Compound & Case & Method & Remark & Result \\
\hline
amorphous In-Ga-Zn oxide (In:Ga:Zn = 4:2:3) & O atom (of a hydroxyl; neighbours In at 2.26 Å (which has 5 O), In at 2.27 Å (6 O), In at 2.31 Å (4 O); H at 0.997 Å; 1.0 Å from the defect) at an O vacancy holding two H (charge +2; as one H on metal and a hydroxyl; the missing O was bonded to 3 In; nearest metals In at 2.0 Å, In at 2.2 Å, In at 2.2 Å, Ga at 3.0 Å and Zn at 3.1 Å) & HSE06 on r²SCAN geometries & such values missed their lab check; a learned potential made the glass & ¹⁷O quadrupolar coupling constant C_Q -4.11 MHz; η (EFG) 0.53 \\
amorphous In-Zn-O with In:Zn = 2:1 & O atom (bonded to 3 In and 1 Zn at 2.03 to 2.30 Å), defect-free, quenched sample 1 & LAK on r²SCAN geometries & such values missed their lab check; a learned potential made the glass; the sign means little, as η is near 1 & ¹⁷O quadrupolar coupling constant C_Q 3.17 MHz \\
a-InGaZnO4 (cooling rate 3 K/ps) & O atom (bonded to 1 Ga and 2 Zn; 1.76 Å from the defect) at interstitial H (charge -1; as a hydroxyl; nearest metals Zn at 2.2 Å, In at 2.6 Å, Ga at 2.6 Å, In at 2.7 Å and In at 2.8 Å) & LAK on r²SCAN geometries & such values missed their lab check; a learned potential made the glass; metals trap two of the electrons, and in HSE06 such forms are almost never as stable as charge +1; includes a lasting rearrangement of the glass & ¹⁷O quadrupolar coupling constant C_Q 4.53 MHz \\
amorphous InGaZnO_x (In/Ga/Zn molar ratio 10/1/1) & O atom (bonded to 4 In; 2.66 Å from the defect) at interstitial H (charge -1; as H on metal; nearest metals In at 1.9 Å, In at 1.9 Å, In at 2.4 Å, Zn at 2.7 Å and In at 3.0 Å) & LAK on r²SCAN geometries & such values missed their lab check; a learned potential made the glass; usually not the lowest form at this charge & ¹⁷O quadrupolar coupling constant C_Q -2.07 MHz \\
amorphous Ga-Zn oxide (Ga:Zn = 5:1) & O atom (bonded to 3 Ga; 3.25 Å from the defect) at an O vacancy holding two H (charge +2; as one H on metal and a hydroxyl; the missing O was bonded to 2 Ga and 2 Zn; nearest metals Ga at 1.8 Å, Zn at 2.2 Å, Ga at 2.3 Å, Zn at 2.5 Å and Ga at 3.2 Å) & r²SCAN & such values missed their lab check; a learned potential made the glass & ¹⁷O quadrupolar coupling constant C_Q 6.13 MHz; η (EFG) 0.63 \\
amorphous In-Ga-Zn oxide (In:Ga:Zn = 5:1:3) & O atom (neighbours Ga at 1.82 Å (which has 4 O), In at 2.18 Å (6 O), In at 2.21 Å (6 O); 2.76 Å from the defect) at an O vacancy (charge 0; the missing O was bonded to 2 In and 1 Zn; nearest metals In at 1.4 Å, In at 2.1 Å, Zn at 2.2 Å, In at 3.2 Å and Zn at 3.3 Å) & HSE06 on r²SCAN geometries & such values missed their lab check; a learned potential made the glass & ¹⁷O quadrupolar coupling constant C_Q 3.69 MHz; η (EFG) 0.49 \\
amorphous In-Ga-O with In:Ga = 1:2 & O atom (bonded to 2 In and 2 Ga; 3.73 Å from the defect) at interstitial H (charge +1; as a hydroxyl; nearest metals Ga at 2.4 Å, Ga at 2.4 Å, Ga at 2.7 Å, Ga at 2.8 Å and Ga at 3.0 Å) & LAK on r²SCAN geometries & such values missed their lab check; a learned potential made the glass; includes a lasting rearrangement of the glass & ¹⁷O quadrupolar coupling constant C_Q 3.55 MHz \\
amorphous InGaZnO_x (In/Ga/Zn molar ratio 2/2/1) & O atom (bonded to 3 In and 1 Zn; 3.91 Å from the defect) at interstitial H (charge +1; as a hydroxyl; nearest metals Ga at 2.5 Å, Ga at 2.5 Å, In at 2.6 Å, Ga at 2.7 Å and In at 3.1 Å) & LAK on r²SCAN geometries & such values missed their lab check; a learned potential made the glass & ¹⁷O quadrupolar coupling constant C_Q -2.60 MHz \\
amorphous InGaZnO_x (In/Ga/Zn molar ratio 3/1/1) & O atom (bonded to 3 In and 1 Zn; 3.60 Å from the defect) at interstitial H (charge +1; as a hydroxyl; nearest metals In at 2.6 Å, In at 2.7 Å, Zn at 2.9 Å, In at 2.9 Å and In at 3.1 Å) & HSE06 on r²SCAN geometries & such values missed their lab check; a learned potential made the glass; the sign means little, as η is near 1 & ¹⁷O quadrupolar coupling constant C_Q -1.05 MHz \\
amorphous In-Ga-O with In:Ga = 1:5 & O atom (bonded to 2 In and 1 Ga; 3.94 Å from the defect) at interstitial H (charge +1; as a hydroxyl; nearest metals Ga at 2.3 Å, Ga at 2.4 Å, Ga at 2.5 Å, In at 3.1 Å and In at 3.2 Å) & r²SCAN & such values missed their lab check; a learned potential made the glass & ¹⁷O quadrupolar coupling constant C_Q 5.23 MHz; η (EFG) 0.34 \\
amorphous In-Ga-Zn oxide (In:Ga:Zn = 4:1:1) & O atom (bonded to 2 In, 1 Ga and 1 Zn; 3.30 Å from the defect) at interstitial H (charge +1; as a hydroxyl; nearest metals Ga at 2.4 Å, In at 2.6 Å, In at 2.6 Å, In at 2.9 Å and Ga at 3.2 Å) & LAK on r²SCAN geometries & such values missed their lab check; a learned potential made the glass & ¹⁷O quadrupolar coupling constant C_Q 1.49 MHz \\
amorphous InGaZnO_x (In/Ga/Zn molar ratio 3/2/1) & O atom (bonded to 3 In and 1 Ga; 3.30 Å from the defect) at interstitial H (charge -1; as a hydroxyl; nearest metals Zn at 2.5 Å, Ga at 2.5 Å, In at 2.7 Å, In at 2.8 Å and Ga at 3.0 Å) & r²SCAN & such values missed their lab check; a learned potential made the glass; metals trap two of the electrons, and in HSE06 such forms are almost never as stable as charge +1 & ¹⁷O quadrupolar coupling constant C_Q 2.80 MHz; η (EFG) 0.85 \\
amorphous InGaZnO_x (In/Ga/Zn molar ratio 1/3/6) & O atom (bonded to 2 Ga and 2 Zn; 3.00 Å from the defect) at an O vacancy holding one H (charge -1; as H on metal; the missing O was bonded to 2 Ga and 2 Zn; nearest metals Ga at 1.8 Å, Ga at 2.2 Å, Zn at 2.4 Å, Zn at 2.6 Å and Zn at 2.9 Å) & LAK on r²SCAN geometries & such values missed their lab check; a learned potential made the glass; metals trap two of the electrons, and in HSE06 such forms are almost never as stable as charge +1 & ¹⁷O quadrupolar coupling constant C_Q 2.75 MHz \\
amorphous In-Ga-O with In:Ga = 1:1 & O atom (bonded to 1 In and 2 Ga; 2.74 Å from the defect) (the higher in coupling of 2 such) at an O vacancy (charge 0; the missing O was bonded to 1 In and 2 Ga; nearest metals Ga at 1.5 Å, Ga at 1.6 Å, In at 2.3 Å, In at 3.5 Å and Ga at 3.6 Å) & HSE06 on r²SCAN geometries & such values missed their lab check; a learned potential made the glass; includes a lasting rearrangement of the glass & ¹⁷O quadrupolar coupling constant C_Q 6.05 MHz \\
amorphous In-Ga-O with In:Ga = 2:1 & O atom (bonded to 3 In and 1 Ga; 3.30 Å from the defect) at interstitial H (charge -1; as a hydroxyl; nearest metals Ga at 2.4 Å, In at 2.4 Å, Ga at 2.4 Å, In at 2.7 Å and Ga at 2.7 Å) & r²SCAN & such values missed their lab check; a learned potential made the glass; the structure isn't a minimum in HSE06; metals trap two of the electrons, and in HSE06 such forms are almost never as stable as charge +1 & ¹⁷O quadrupolar coupling constant C_Q 3.33 MHz; η (EFG) 0.41 \\
amorphous InGaZnO_x (In/Ga/Zn molar ratio 1/1/2) & O atom (bonded to 1 In and 2 Ga; 3.38 Å from the defect) at interstitial H (charge -1; as a hydroxyl; nearest metals Ga at 2.4 Å, In at 2.7 Å, In at 2.8 Å, Zn at 3.0 Å and In at 3.0 Å) & LAK on r²SCAN geometries & such values missed their lab check; a learned potential made the glass; it may ionize in a larger cell; metals trap two of the electrons, and in HSE06 such forms are almost never as stable as charge +1; includes a lasting rearrangement of the glass & ¹⁷O quadrupolar coupling constant C_Q 4.97 MHz \\